According to LAK on r2SCAN geometries, a Ga atom (bonded to 4 O; 3.32 Å from the defect) at interstitial H (charge -1; as H on metal; nearest metals Zn at 1.7 Å, In at 2.2 Å, In at 2.2 Å, Ga at 2.9 Å and In at 3.3 Å) in amorphous InGaZnO4 of low density (4.75 g/cm³) (remark: such values missed their lab check; a learned potential made the glass; usually not the lowest form at this charge; includes a lasting rearrangement of the glass) has a C_Q(⁷¹Ga) of 8.6 MHz.